DFT results

CaMgRb2F6 (space group #225) by DFT-PBEsol => calculated band-gap energy 6.58 eV
VRuO4 (space group Cmmm), +2.4% uniaxial strain along [001], other dimensions held by DFT-r2SCAN (remark: doubtful: it includes the strain energy of another functional's geometry) => E(ε) − E(0) 12.94 meV per atom
Nb2TiVO8 (space group #8) by DFT-PBE => net magnetic moment μ 0.18 μ_B/atom
VPtSi (space group #216), in the VCoSi lattice by DFT-PBEsol => mean density of states in a window of roughly ±0.2 eV centred on E_F 0.825 states/eV per atom, mean Fermi velocity ⟨v_F⟩ 2.447 10⁵ m/s, largest atomic spin magnetic moment 0.548 Bohr magnetons